Compound; System; Method; Remark; E_ads of the unreacted molecule (negative = bound) [eV]; Reaction energy from separated reactants to product [eV]
clean Ge(001)-2×1; "reaction C2H2(g) → C2H2* (addition to dangling bonds; one C atom bonds to each site) at the two atoms of one dimer (bare Ge and bare Ge), 2.56 nm² cell"; r2SCAN+rVV10; not checked against measurements; -0.54; -2.03